TlLaOSe (space group P-3m1) was studied in r2SCAN, where its density equals 7.10 g/cm³, its energy above competing phases equals 8 meV/atom and its cohesive energy equals 5.13 eV/atom.
Within r²SCAN+rVV10, Li$_{13}$Sb$_{3}$Te$_{2}$ (space group C2/m, no. 12) is found to have a density of 3.41 g/cm³, an energy above competing phases of 19 meV/atom and a cohesive energy of 2.78 eV/atom.
Within r2SCAN, Eu2BrClF2 (space group P4/nmm) is found to have a density of 6.17 g/cm³, an energy above competing phases of 1 meV/atom and a cohesive energy of 4.85 eV/atom.
As measured, MnAgO4 (P21/c) has a density of 4.49 g/cm³ (298 K). Within r2SCAN, MnAgO$_{4}$ (space group Cmcm, no. 63) is found to have a density of 4.39 g/cm³, an energy above competing phases of 70 meV/atom and a cohesive energy of 3.91 eV/atom.
Within r2SCAN, K3BeF5 (space group I4/mcm) is found to have a density of 2.73 g/cm³, an energy above competing phases of -3 meV/atom and a cohesive energy of 4.43 eV/atom.
Within r2SCAN, FeBe3 (space group R-3m) is found to have a density of 4.02 g/cm³, a cohesive energy of 4.14 eV/atom and a states at Fermi level of 0.185 per eV per atom.
Experimentally, O2 (solid, Pm-3n) has a density of 1.3587 g/cm³ (54.361 K, solid at triple point). Within r²SCAN+D4, O (space group I4/mmm, no. 139) is found to have a density of 1.80 g/cm³ and an energy above competing phases of -66 meV/atom.
AcLaTe$_{2}$ (space group R-3m, no. 166) was studied in r²SCAN+rVV10, where its density equals 7.26 g/cm³, its energy above competing phases equals 1 meV/atom, its cohesive energy equals 5.05 eV/atom and its states at Fermi level equals 0.64 per eV per atom.
In the lab, YbAl2 (Fd-3m) shows a density of 6.168 g/cm³ (X-ray density). Within r2SCAN, YbAl2 (space group Fd-3m) is found to have a density of 6.29 g/cm³, an energy above competing phases of -58 meV/atom, a cohesive energy of 3.56 eV/atom and a states at Fermi level of 0.82 per eV per atom.
Within r²SCAN+U, FeZnBi$_{2}$O$_{6}$ (space group Pm, no. 6) is found to have a density of 7.97 g/cm³ and an energy above competing phases of 88 meV/atom.
Hg$_{2}$BF$_{4}$ (space group P-3m1, no. 164) was studied in r2SCAN, where its density equals 5.70 g/cm³, its energy above competing phases equals 8 meV/atom and its cohesive energy equals 3.69 eV/atom.
CaB4O7 (space group C2) was studied in r2SCAN, where its density equals 3.33 g/cm³ and its cohesive energy equals 6.68 eV/atom.
Experiment gives MgNaF3 (neighborite, Pnma) a density of 3.058 g/cm³ (X-ray density). MgNaF$_{3}$ (space group P4/mbm, no. 127) was studied in r2SCAN, where its density equals 3.06 g/cm³, its energy above competing phases equals 20 meV/atom and its cohesive energy equals 4.58 eV/atom.
Within PBE, ScCuGe (space group P63mc) is found to have a density of 6.04 g/cm³, an energy above competing phases of 5 meV/atom, a cohesive energy of 4.45 eV/atom and a states at Fermi level of 0.15 per eV per atom.
InCdAcO$_{4}$ (space group Pca2$_{1}$, no. 29) was studied in r2SCAN, where its density equals 8.32 g/cm³, its energy above competing phases equals 81 meV/atom and its cohesive energy equals 4.89 eV/atom.
Zr2BeSiS (space group P-6m2) was studied in r2SCAN, where its density equals 5.20 g/cm³, its cohesive energy equals 5.75 eV/atom and its states at Fermi level equals 0.251 per eV per atom.